First-principles data

crystal & system & theory & remark & electron affinity χ [eV] \\
\hline
ordered W0.5Mo0.5Te2 & atomically thin sheet & GGA-PBE & - & 3.70 \\
GeBi2Te4 & sheet, -0.8% uniaxial strain in its plane, at right angles to a shortest lattice vector & GGA-PBE & - & 4.19 \\
Ge4NBr4Cl & atomically thin sheet & GGA-PBEsol & doubtful & 3.63 \\
ScSbSe2Te & atomically thin sheet, both in-plane lattice constants changed by +0.5% & GGA-PBE & doubtful & 3.93 \\
GeAs2STe3 & sheet, on the lattice of GeSb2STe3 & GGA-PBE & doubtful & 4.72 \\
Sb2SeTe2 & atomically thin sheet & WC & doubtful & 4.15 \\
GeAsSe & atomically thin sheet & HSE06@PBE & - & 3.49 \\
CdCl2 & sheet & PBEsol+D3 & - & 3.71 \\